Computed values

Task: estimate the RPBE on rescaled r²SCAN geometries result for the Mn-N pair (Mn on Ru's site and interstitial N) in Ru in #194 (supercell of 96 sites, pair distance 3.35 Å, 3 shared host neighbours, N with 6 neighbouring Ru) (remark: not checked against measurements; the functionals find different magnetic states).
Answer: pair binding energy (positive when binding is favorable) 0.096 eV

Task: estimate the DFT-r2SCAN result for the Ni-Cl pair (Ni on Cu's site and Cl on Cu's site) in Cu in Fm-3m (108-site supercell, 3.72 Å apart, on lattice sites 3.57 Å apart, sharing 4 host neighbours) (remark: this method missed its lab check on indium's pairs in Cu and Ag).
Answer: pair binding energy (positive when binding is favorable) -0.014 eV